Co-Cu-Ni compound CoCu2Ni (space group C2/m) / HSE (remark: doubtful) / formation energy referenced to the R-3m phases of CoNi3 and CoCu3: -5.118 meV/atom